Simulation summary

r2SCAN+rVV10 predicts that Zn_3/TiN(100) (clean surface) (most stable of the structures adsorbed flat) has a closest Zn···Zn contact within the cluster of 2.49 Å, a d_min to surface N of 2.18 Å, a cluster net charge from Bader analysis of -0.26 e, a Σm_Hirshfeld over the cluster atoms (spin only) of 0.0 μ_B and a cluster–support adhesion energy, E_adh (gas-phase cluster fixed in the adsorbed geometry as reference, positive for binding) of 1.94 eV.

r2SCAN+rVV10 predicts that Zn_2 on clean Si(100)-p(2×2) with buckled dimers (most stable of the structures adsorbed flat) has a closest Zn···Zn contact within the cluster of 2.41 Å, a d_min to surface Si of 2.43 Å, a cluster net charge from Bader analysis of 0.44 e, a Σm_Hirshfeld over the cluster atoms (spin only) of 0.0 μ_B and a cluster–support adhesion energy, E_adh (gas-phase cluster fixed in the adsorbed geometry as reference, positive for binding) of 3.53 eV.

r2SCAN+rVV10 gives Zn_2 on hydroxylated α-Al2O3(0001) (15.3 bridging OH nm⁻²) (most stable of the structures adsorbed flat) a closest Zn···Zn contact within the cluster of 2.99 Å, a d_min to surface O of 2.46 Å, a cluster net charge from Bader analysis of 0.04 e, a Σm_Hirshfeld over the cluster atoms (spin only) of 0.0 μ_B and a cluster–support adhesion energy, E_adh (gas-phase cluster fixed in the adsorbed geometry as reference, positive for binding) of 0.48 eV.

r2SCAN+rVV10 predicts that Zn_6/TiC(100) (clean surface) (lowest-energy 3D or upright configuration) has a closest Zn···Zn contact within the cluster of 2.36 Å, a d_min to surface C of 1.99 Å, a cluster net charge from Bader analysis of 0.87 e, a Σm_Hirshfeld over the cluster atoms (spin only) of 0.0 μ_B and a cluster–support adhesion energy, E_adh (gas-phase cluster fixed in the adsorbed geometry as reference, positive for binding) of 6.60 eV.

r2SCAN+rVV10 predicts that the Zn_n cluster (n = 5) adsorbed on a 1T-phase PtSe2 monolayer (most stable of the structures adsorbed flat) (remark: the flat form isn't level) has a closest Zn···Zn contact within the cluster of 2.49 Å, a d_min to surface Se of 2.59 Å, a cluster net charge from Bader analysis of 1.22 e, a Σm_Hirshfeld over the cluster atoms (spin only) of 0.0 μ_B and a cluster–support adhesion energy, E_adh (gas-phase cluster fixed in the adsorbed geometry as reference, positive for binding) of 2.58 eV.